Simulation summary

formula  space group  functional  mean electron effective mass [m_e]
monoclinic CdCl2FTl  P21/m  DFT-LDA  0.59
BaMoO4  I41/amd  LMBJ  2.07
CdPbSSe  P3m1  GGA-PBEsol  0.25
rhombohedral Al4As3GaSb2  R3m  HSE  0.12
tetragonal LiNSr  I4mm  SCAN  0.25
orthorhombic CdLi2Se2SnTe2  Fmm2  TASK  0.33
Cs2Li4BiSb  Pmm2  LDA (VWN)  0.16
rhombohedral BaBrCaP  R-3m  GGA-PBEsol  0.67